Simulation summary

cubic NbIrCuAl(110) surface in F-43m, 4.3-Å-thick slab
functional: r2SCAN
surface energy σ: 2.1 J m⁻²

Ta3Mo4 in I4/mmm, (101) surface, 9.5 Å film
functional: r2SCAN
surface energy σ: 3.5 J m⁻²

hexagonal CsMo3Te3(0001) surface in P63/m, 11.4-Å-thick slab
functional: PBEsol
surface energy σ: 0.8 J m⁻²

In4AlAs2Sb3 in Imm2, (100) surface, 4.4 Å film
functional: r2SCAN
surface energy σ: 0.4 J m⁻²

orthorhombic YMn2PN(100) surface in Cmcm, 5.4-Å-thick slab
functional: r²SCAN+rVV10
surface energy σ: 2.0 J m⁻²

cubic RuPtZnAl(110) surface in F-43m, 8.5-Å-thick slab
functional: r²SCAN+SOC
surface energy σ: 2.1 J m⁻²

beta2-Na2ThF6(10-10) surface, 5.2-Å-thick slab
functional: r²SCAN+SOC
remark: doubtful: it includes the strain energy of another functional's geometry
surface energy σ: 0.4 J m⁻²

orthorhombic ScRhAs(001) surface in Pnma, 15.0-Å-thick slab
functional: r2SCAN
surface energy σ: 1.7 J m⁻²

Sc5Pt4Zn in P4/mmm, (110) surface, 9.4 Å film
functional: PET-OMat-S (machine-learned potential)
surface energy σ: 1.2 J m⁻²

Ir2In3 in P-3m1, (0001) surface, 22.0 Å film
functional: WC
remark: doubtful: it includes the strain energy of another functional's geometry
surface energy σ: 1.1 J m⁻²

tetragonal Ru2CuAl3(100) surface in P4/nmm, 6.3-Å-thick slab
functional: SevenNet-l3i5 (machine-learned potential)
surface energy σ: 1.8 J m⁻²

cubic ScRhCoIn(110) surface in F-43m, 6.6-Å-thick slab
functional: HSE06
remark: doubtful: it includes the strain energy of another functional's geometry
surface energy σ: 1.8 J m⁻²

orthorhombic ZrAuAl2(010) surface in Cmcm, 15.3-Å-thick slab
functional: PET-OMat-S (machine-learned potential)
surface energy σ: 1.5 J m⁻²

monoclinic Ge6TeSe5(010) surface in Cm, 11.9-Å-thick slab
functional: rev-vdW-DF2
remark: doubtful: it includes the strain energy of another functional's geometry
surface energy σ: 0.5 J m⁻²

rhombohedral Ag2Cu5(11-20) surface in R-3m, 6.7-Å-thick slab
functional: EAM (force field)
surface energy σ: 1.1 J m⁻²

MgRuRhSi in F-43m, (110) surface, 10.5 Å film
functional: r²SCAN+SOC
remark: doubtful: it includes the strain energy of another functional's geometry
surface energy σ: 1.9 J m⁻²